Calculated properties

A Zn atom (bonded to 4 O; 2.39 Å from the defect) at interstitial H (charge -1; as a hydroxyl; nearest metals Zn at 2.2 Å, Zn at 2.4 Å, Zn at 2.4 Å, Zn at 2.4 Å and Zn at 2.8 Å) in a-GaZnO (Ga:Zn = 1:5) was studied in r²SCAN (remark: not checked against measurements; a learned potential made the glass; it may ionize in a larger cell; metals trap two of the electrons, and in HSE06 such forms are almost never as stable as charge +1; includes a lasting rearrangement of the glass; without the cell's charged background, about 0.2 eV higher per unit of positive charge; with the core hole its sign may differ), where its initial-state Zn 1s binding energy relative to the average for zinc in the defect-free film equals -0.03 eV and its initial-state Zn 1s core-level binding energy shift relative to the same atom in the defect-free structure equals -0.18 eV.
An O atom (bonded to 1 In, 1 Ga and 2 Zn; to 1 In, 1 Ga and 1 Zn without the defect; 3.69 Å from the defect) at interstitial H (charge +1; as a hydroxyl; nearest metals Ga at 2.4 Å, Ga at 2.6 Å, In at 2.8 Å, In at 3.1 Å and Zn at 3.3 Å) in InGaZnO4 in a low-density amorphous state at 5.24 g/cm³ was studied in r²SCAN (remark: such values missed their lab check; a learned potential made the glass; includes a lasting rearrangement of the glass), where its ¹⁷O QCC (C_Q) equals 3.26 MHz and its η (EFG) equals 0.22.
Within HSE06, ruthenium on the gallium site (RuGa) in wurtzite gallium nitride (charge 0, spin 1/2, about Cs symmetry, nucleus: Ga with 4 N at 1.94 to 1.96 Å, 3.11 Å from the atom with the most spin, mean of 2 alike) (remark: the isotropic part lacks core polarization) is found to have a smallest-magnitude principal value of the ⁶⁹Ga hyperfine tensor of -9.48 MHz, a middle principal value of A(⁶⁹Ga) by magnitude of -12.4 MHz and a gallium-69 hyperfine parameter along the principal axis of strongest coupling of -13.6 MHz.
Within PBEsol on HSE06 geometries, yttrium on the lanthanum site (YLa) in A-type lanthanum oxide (charge -1, spin 1/2, about Cs symmetry, nucleus: La with 7 O at 2.30 to 2.76 Å, 6.74 Å from the atom with the most spin) (remark: the defect's images may have set the spin's place) is found to have a site spin magnetisation (Voronoi-cell integration) of 0.009 electrons.
Within PBEsol on r²SCAN+rVV10 geometries, BaTiO3 (perovskite, 8 f.u. cell, 1 La in place of Ba, 1 N in place of O) (most favorable arrangement found, cell and ions relaxed, space group Cm (No. 8), referred to pseudo-cubic axes a ≤ b ≤ c) (remark: not checked against measurements) is found to have a site-averaged aa component of the N Born effective charge tensor of -2.60 e, an average Born effective charge of N along the b axis of -2.60 e and an average Born effective charge of N along the c axis of -5.86 e.
Na interstitial at the (111) ISF in cubic aluminum nitride (F-43m) (charge state +1) was studied in HSE06 on r²SCAN geometries (VASP) (remark: not checked against measurements; uncertain by about 0.02 eV from the potential step across the fault), where its minimum segregation energy over sites in the planar fault, for the side of the polar fault on which the defect has the lower energy, negative if bound to the fault equals -1.027 eV.
Within optB86b-vdW on r²SCAN geometries, bismuth on the tantalum site (BiTa) in tetragonal tantalum nitride Ta4N5 (I4/m) (remark: not checked against measurements) is found to have a solution energy of Bi relative to bulk Bi and bulk Ta of 7.62 eV.
Within harmonic transition-state theory on r²SCAN+rVV10//rev-vdW-DF2, the reaction C2H5* → CH3CH* + H* on Al-terminated NiAl(100) (remark: the same calculation in rev-vdW-DF2 missed its lab check on barriers) is found to have a log10 of the forward rate constant in s⁻¹ at 200 °C of -0.3, a log10 of the forward rate constant in s⁻¹ at 300 °C of 2.0, a log10 of the forward rate constant in s⁻¹ at 400 °C of 3.5 and a log10 of the reverse rate constant in s⁻¹ at 300 °C, per site at unit coverages of 0.5.